First-principles data

Compound & Space group & Theory & Remark & Lowest ω_opt(Γ) (< 0 if imaginary) [cm-1] \\
\hline
GaIrRhTi & I-4m2 & DFT (PBEsol) & - & 134.9 \\
GaSSeTl & P3m1 & DFT (LDA) & - & 46.68 \\
ordered Sn0.5Si2.5N4 & I-4 & PET-OMAD-S (machine-learned potential) & - & 133.6 \\
Ca2CdH6 & I4/mmm & SevenNet-l3i5 (machine-learned potential) & doubtful: it relaxed to a cell whose proportions differ from the given one's by over 8% & -70.64 \\
AlPt5 & Cmmm & DFT (PBEsol) & - & 90.73 \\
Al3HfRh8 & P3m1 & MACE-MPA-0 (machine-learned potential) & - & -119.5 \\
FeIr4Ni4 & I4/mmm & PET-OMat-S (machine-learned potential) & - & 111.3 \\
AuIS2 & C2221 & PET-OMat-S+D3(BJ) (machine-learned potential) & - & 37.72 \\